When Li2ThTe3 in C2/m is calculated with r2SCAN+rVV10, the centroid of the occupied Te 5p PDOS (E$_{VBM}$ = 0) is -1.56 eV.